amorphous InGaZnO₄ generated with a cooling rate of 3 K/ps, Zn atom (neighbours O at 1.97, 2.02, 2.04 and 2.06 Å; nearest metal Zn at 2.80 Å; 4.6 Å from the defect) at an O vacancy (charge +1; the missing O was bonded to 1 Ga and 3 Zn; nearest metals Ga at 1.8 Å, Zn at 2.1 Å, Zn at 2.9 Å, Zn at 3.1 Å and Ga at 3.3 Å) by r²SCAN (remark: a learned potential made the glass; it may ionize in a larger cell; this form is never the stable one in HSE06) => net s spin on the atom (in its PAW sphere) 0.004 electrons, net p spin on the atom (in its PAW sphere) 0.002 electrons, net d spin on the atom (in its PAW sphere) 0.002 electrons